First-principles data

PBEsol run on Sc2Ti2O7 [C2/m] finished: bulk modulus = 142 GPa
PET-MAD-S 1.6 (machine-learned potential) run on Sr2TeF2 [I4/mmm] finished: bulk modulus = 52 GPa
PET-MAD-S 1.6+D3(BJ) (machine-learned potential) run on GaBP2 [R3m] finished: bulk modulus = 115 GPa
PET-OMat-S+D3(BJ) (machine-learned potential) run on Ga2Te2BrI [Cm] finished: bulk modulus = 14 GPa
PBEsol run on Sc2ZrGa [Pmm2] finished: bulk modulus = 78 GPa
PBEsol+D3(BJ) run on Al3Ge [Pm-3m] finished: bulk modulus = 85 GPa
rVV10 run on ZnSbP [P3m1] finished: bulk modulus = 49 GPa
rVV10 run on AgAuS [P2_1/m] finished: bulk modulus = 37 GPa
PBEsol+SOC run on CaCuTeF [P4/nmm] finished: bulk modulus = 64 GPa
HSE06 run on Fr2CsCuF6 [Fm-3m] finished: bulk modulus = 32 GPa
PBEsol run on Hf2TiC3 [I4/mmm] finished: bulk modulus = 254 GPa
PBEsol run on NiSc [Cmcm] finished: bulk modulus = 105 GPa
PBEsol run on Mo2Cu3Ag3 [Amm2] finished: bulk modulus = 167 GPa
MACE-MPA-0 (machine-learned potential) run on BaCa2Zn2 [Cmmm] (remark: doubtful: it relaxed to a cell whose proportions differ from the given one's by over 8%) finished: bulk modulus = 19 GPa
PBEsol run on Be2ZnSe2Te [I-4m2] finished: bulk modulus = 67 GPa
PBEsol run on RbCdP [P-6m2] finished: bulk modulus = 33 GPa
PBEsol run on Zn2PdNi [P4/mmm] finished: bulk modulus = 168 GPa
SevenNet-l3i5 (machine-learned potential) run on TiCuAl4 [Amm2] finished: bulk modulus = 99 GPa
SevenNet-l3i5 (machine-learned potential) run on Mg4ZnSe5 [I4/m] finished: bulk modulus = 67 GPa
HSE06 run on SrCd2TeO6 [R-3] finished: bulk modulus = 121 GPa
PET-OMat-S (machine-learned potential) run on AgCoIn2Bi2 [F222] finished: bulk modulus = 62 GPa
MACE-MPA-0 (machine-learned potential) run on Ta4CN3 [P2/m] finished: bulk modulus = 319 GPa
PBEsol run on Mg6SiAl [P4/mmm] finished: bulk modulus = 49 GPa
PBEsol run on SrMgTl2Cl6 [R-3] finished: bulk modulus = 25 GPa
HSE06 run on SrNiBr6 [R-3m] (remark: doubtful: it relaxed to a cell whose proportions differ from the given one's by over 8%) finished: bulk modulus = 5 GPa
PBEsol run on TaW2Mo2 [I4/mmm] finished: bulk modulus = 282 GPa
PBEsol run on BaCu2O4 [I41/a] finished: bulk modulus = 113 GPa
PBEsol run on Pb4GeTe5 [I4/mmm] finished: bulk modulus = 46 GPa
PET-OMat-S (machine-learned potential) run on FeNi2Cu [P4/mmm] finished: bulk modulus = 162 GPa
HISS run on CaZnSi [I4_1md] finished: bulk modulus = 60 GPa
r2SCAN run on BaSO3 [P2_1/m] finished: bulk modulus = 56 GPa
PET-MAD-S 1.6 (machine-learned potential) run on Cs2RbWBr6 [Fm-3m] finished: bulk modulus = 17 GPa